Calculated properties

compound, space group, theory, "E_mix (ref. In₂GaAlN₄ and In₂GaAlAs₄, both Pm) [meV/atom]"
AlAs₃GaIn₂N, "Pm, no. 6", PBE, 64.77